Simulation summary

the N-terminated diamond(001)/Pt2Si interface was studied in r²SCAN, where its interfacial energy per unit area (γ_int) equals 3.91 J/m2. the 4H-SiC(0001)/SrVO3 interface was studied in r²SCAN, where its interfacial energy per unit area (γ_int) equals -2.06 J/m2. Within r²SCAN, the AlGaSb2(110)/NiBi2 interface is found to have an interfacial energy per unit area (γ_int) of 0.57 J/m2. Within r²SCAN, the 6H-SiC(0001)/LaRu2 interface is found to have an interfacial energy per unit area (γ_int) of 0.55 J/m2. Within r²SCAN, the InGaAs2(001)/Na interface is found to have an interfacial energy per unit area (γ_int) of -0.75 J/m2. TiSi2 on CdSe(000-1) was studied in r²SCAN, where its interfacial energy per unit area (γ_int) equals 0.76 J/m2. Within r²SCAN, the 4H-SiC(0001)/Lu interface is found to have an interfacial energy per unit area (γ_int) of 0.43 J/m2. Within r²SCAN, the SiGe(110)/ZrN interface is found to have an interfacial energy per unit area (γ_int) of 1.65 J/m2. the SiGe(110)/Ti3Pd5 interface was studied in r²SCAN, where its interfacial energy per unit area (γ_int) equals 0.03 J/m2. Zr2Ga on AlAs(001) was studied in r²SCAN, where its interfacial energy per unit area (γ_int) equals 0.20 J/m2. the 3C-SiC(001)/AuCu interface was studied in r²SCAN, where its interfacial energy per unit area (γ_int) equals 0.84 J/m2. the 3C-SiC(001)/Tl interface was studied in r²SCAN, where its interfacial energy per unit area (γ_int) equals 2.12 J/m2. the SiGe(110)/ScNiGa2 interface was studied in r²SCAN, where its interfacial energy per unit area (γ_int) equals 0.74 J/m2. Within r²SCAN, the AlGaAs2(110)/Y2In interface is found to have an interfacial energy per unit area (γ_int) of -1.42 J/m2. Within r²SCAN, the diamond(111)/ScPd interface is found to have an interfacial energy per unit area (γ_int) of 1.93 J/m2. Within r²SCAN, the InP(110)/PtSi interface is found to have an interfacial energy per unit area (γ_int) of 0.79 J/m2. Within r²SCAN, the GaAs(001)/TiGe2 interface is found to have an interfacial energy per unit area (γ_int) of 0.86 J/m2. Within r²SCAN, LaSi on AlGaAs2(001) is found to have an interfacial energy per unit area (γ_int) of -0.46 J/m2. the SiGe(001)/Ti3Rh5 interface was studied in r²SCAN, where its interfacial energy per unit area (γ_int) equals 0.32 J/m2. Within r²SCAN, the InAlP2(110)/Ga interface is found to have an interfacial energy per unit area (γ_int) of 0.46 J/m2. Er3Si5 on H-terminated diamond(111) was studied in r²SCAN, where its interfacial energy per unit area (γ_int) equals 0.61 J/m2. VRh3 on GaN(000-1) was studied in r²SCAN, where its interfacial energy per unit area (γ_int) equals 1.23 J/m2. the c-BN(110)/TiNi interface was studied in r²SCAN, where its interfacial energy per unit area (γ_int) equals 2.75 J/m2. the GaN(000-1)/Gd3Si5 interface was studied in r²SCAN, where its interfacial energy per unit area (γ_int) equals 0.43 J/m2. the β-Ga2O3(100)/HfH2 interface was studied in r²SCAN, where its interfacial energy per unit area (γ_int) equals -3.01 J/m2. Gd3Si5 on InGaAs2(110) was studied in r²SCAN, where its interfacial energy per unit area (γ_int) equals -0.17 J/m2. the 3C-SiC(001)/NiGa interface was studied in r²SCAN, where its interfacial energy per unit area (γ_int) equals 1.11 J/m2. Within r²SCAN, the diamond(110)/NiP interface is found to have an interfacial energy per unit area (γ_int) of 3.22 J/m2. Within r²SCAN, the Cd2SeTe(001)/Ni interface is found to have an interfacial energy per unit area (γ_int) of 1.18 J/m2. the Ga2AsSb(110)/VPt2 interface was studied in r²SCAN, where its interfacial energy per unit area (γ_int) equals 0.50 J/m2. Ti3Ga on 6H-SiC(0001) was studied in r²SCAN, where its interfacial energy per unit area (γ_int) equals 0.43 J/m2. Within r²SCAN, the AlGaN2(0001)/Sn4As3 interface is found to have an interfacial energy per unit area (γ_int) of 1.13 J/m2.